Zr3CN [R3c], -1% biaxial strain in the (10-10) plane
functional: LDA
electronic DOS in a window of about ±0.2 eV centered on the Fermi energy: 0.737 states/eV per atom
ΔE vs. the undeformed cell: 3.338 meV/atom
direction-averaged in-plane stress σip (positive for tension): -3.858 GPa

trigonal SnGeSi [P3m1], -2.4% uniaxial strain along [0001]
functional: optB88-vdW
electronic DOS in a window of about ±0.2 eV centered on the Fermi energy: 0.054 states/eV per atom
ΔE vs. the undeformed cell: 5.286 meV/atom
stress along the uniaxial loading direction (positive for tension): -2.623 GPa

CuInSi [I4mm]
functional: rev-vdW-DF2
remark: doubtful
electronic DOS in a window of about ±0.2 eV centered on the Fermi energy: 0.432 states/eV per atom
⟨vF⟩: 10.22 10⁵ m/s

tetragonal Fe2Co3Pt3 [P-4m2], +2.4% uniaxial strain along [001]
functional: PBE
electronic DOS in a window of about ±0.2 eV centered on the Fermi energy: 0.845 states/eV per atom
spin polarization P close to the Fermi level: -59.54 %
largest atomic spin magnetic moment: 2.997 μB
ΔE vs. the undeformed cell: 3.635 meV/atom
stress along the uniaxial loading direction (positive for tension): 3.849 GPa

trigonal InGa3N3Sb [P3m1], -2.4% biaxial strain in the (0001) plane, other dimensions held
functional: r2SCAN
electronic DOS in a window of about ±0.2 eV centered on the Fermi energy: 0.112 states/eV per atom

tetragonal HfNbC2 [P4/mmm]
functional: PBE+rVV10L
electronic DOS in a window of about ±0.2 eV centered on the Fermi energy: 0.306 states/eV per atom
⟨vF⟩: 6.936 10⁵ m/s

S [Pbam], +2% uniaxial strain along [001]
functional: PBE+D3(BJ)
electronic DOS in a window of about ±0.2 eV centered on the Fermi energy: 0.507 states/eV per atom
⟨vF⟩: 7.062 10⁵ m/s
stress along the uniaxial loading direction (positive for tension): 4.478 GPa

trigonal Ge2Au2Te5 [P-3m1], on the lattice of Ge2Sc2Te5
functional: rVV10
electronic DOS in a window of about ±0.2 eV centered on the Fermi energy: 0.622 states/eV per atom

TiNbN2 [P4/mmm], +1% uniaxial strain along [100]
functional: PBE
electronic DOS in a window of about ±0.2 eV centered on the Fermi energy: 0.476 states/eV per atom
⟨vF⟩: 7.663 10⁵ m/s
stress along the uniaxial loading direction (positive for tension): 2.753 GPa

rhombohedral TiVSi2 [R-3m]
functional: LAK
electronic DOS in a window of about ±0.2 eV centered on the Fermi energy: 0.679 states/eV per atom
⟨vF⟩: 3.045 10⁵ m/s

orthorhombic TiCoNi2Al2 [Amm2]
functional: PBEsol
electronic DOS in a window of about ±0.2 eV centered on the Fermi energy: 0.629 states/eV per atom

NbNi4Sn [F-43m]
functional: PBEsol
electronic DOS in a window of about ±0.2 eV centered on the Fermi energy: 0.835 states/eV per atom
spin polarization P close to the Fermi level: -19.71 %
largest atomic spin magnetic moment: 0.194 μB